a 3-atom Co cluster on α-cristobalite SiO2(101) with 4.9 NH2 per nm², lowest form found, unreacted with the surface by r2SCAN+rVV10 (remark: this method missed its lab check; may include a change of the surface itself; the surface is metastable, as it has a lower form; the flat form isn't level; the reference is hcp Co, though this method puts fcc lower) → energy per atom relative to the bulk metal 2.76 eV